With PET-OMat-S (machine-learned potential), we obtain for the neutral La_i defect in LaAu6Si2 (No. 123) (36-atom cell, from the pure elements) (remark: doubtful: the cell, or its vacuum, may be too small for this result) an energy of formation of 1.8 eV. Calculations on the In_Zn defect (next to 4 S) in Zn3S2Se (No. 119) (1 in 15) with MS-B86bl yield a cell spin magnetic moment of 0.926 μ_B and a max. atomic spin moment ms of 0.272 μ_B. With hybrid DFT (HSE06), we obtain for the Li_In defect in WZ InP (1 in 18) (remark: doubtful: it includes the strain energy of another functional's geometry) a ΔE_sub of 2.3 eV. With DFT-PBEsol, we obtain for Er2Sn2O7 (Fd-3m) a max. atomic spin moment ms of 2.851 μ_B. Calculations on NaYSSe (No. 160) with r2SCAN+D3(BJ)-ATM yield a directionally averaged hole effective mass (harmonic mean) of 0.570 m0. With DFT-PBEsol, we obtain for HfTa2N(100) surface (No. 129) (8.1 Å film) a workfunction of 3.7 eV. With DFT-PBEsol, we obtain for CaZr5N6 (No. 12) a volume per atom of 12 Å^3/atom. Calculations on the neutral V_Mn defect in MnCo4Ga3 (No. 166) (32-atom cell, from the pure elements) with DFT (r2SCAN) yield an energy of formation of 2.7 eV. Calculations on the neutral H_i defect in TaNb2Mn3 (No. 123) (24-atom cell) with hybrid DFT (HSE06) yield a mean density of states in a window of roughly ±0.4 eV centred on EF of 0.225 states/eV per atom. With HSE12, we obtain for a thin film exposing the (11-20) face of Ga4N3P (about 8 Å thick (on the ordered crystal's own axes), with As for the outermost P) an E_vac − E_CBM of 3.8 eV. Calculations on In3BiTe4 (No. 139) with DFT (r2SCAN) yield an a of 6.307 Å, a c of 12.74 Å, a theoretical density of 6.969 g/cm³, a nearest-neighbor distance averaged over all atoms of 3.153 Å and a minimum interatomic distance of 3.153 Å. Calculations on Zr3Nb2CN4 (No. 8) with DFT (r2SCAN) yield an a of 5.560 Å, a unit-cell edge length b of 3.209 Å and a c of 13.19 Å.